Sn on Ga's site near the interface of amorphous SiO2 on amorphous InGaZnO4 (model 2), 3.9 Å into the amorphous InGaZnO4 from interface 1
functional: TASK
remark: one site in one model; shallow levels aren't counted
stable charge across the gap of amorphous InGaZnO4: 1 e